Simulation summary

Formula & Functional & Remark & log10(k_∞/cm³ molecule⁻¹ s⁻¹) at 100 °C & log10(k_∞/cm³ molecule⁻¹ s⁻¹) at 200 °C & log10(k_∞/cm³ molecule⁻¹ s⁻¹) at 300 °C & log10(k_∞/cm³ molecule⁻¹ s⁻¹) at 400 °C \\
\hline
addition MoOCl3(g) + BH3(g) → MoH(BH2O)Cl3(g) & transition-state theory with Eckart tunneling on r2SCAN-D4//ωB97X-D3(BJ) & not checked against measurements; part of the path wasn't followed, so the barrier may be higher; overstated, as the saddle lies below the reactants; may be far slower at low pressure & -11.1 & -11.7 & -12.0 & -12.2 \\